formula; system; method; remark; result
amorphous In-Zn-O with In:Zn = 5:1; O atom (bonded to 4 In at 2.14 to 2.30 Å), pristine structure from quench run 6; r²SCAN with semicore states; "such values missed their lab check; a learned potential made the glass"; oxygen-17 quadrupolar coupling C_Q 1.35 MHz
amorphous In-Ga-O with In:Ga = 1:5; "O atom (bonded to 3 Ga; 2.68 Å from the defect) at an O vacancy (charge +2; the missing O was bonded to 3 Ga; nearest metals Ga at 1.8 Å, Ga at 1.9 Å, Ga at 3.3 Å, Ga at 3.5 Å and Ga at 3.6 Å)"; r²SCAN; "such values missed their lab check; a learned potential made the glass; includes a lasting rearrangement of the glass"; "oxygen-17 quadrupolar coupling C_Q 6.15 MHz; quadrupolar asymmetry 0.32"